compound  system  method  shortest bond length Hf-O [Å]  longest bond length Hf-O [Å]  bond length Hf-O (to the adsorbate) [Å]
hydroxylated monoclinic HfO<sub>2</sub>(-111) slab carrying 2.3 terminal OH groups, 2.3 bridging OH groups and 2.3 H<sub>2</sub>O molecules per square nanometer of surface  surface Hf atom (bonded to 6 O, and to O of the adsorbate; 2.0 Å below the adsorbate-free surface's top heavy atom) beside intact adsorbed EtOH, at a coverage of 0.76/nm²  r2SCAN+rVV10  2.03  2.26  2.30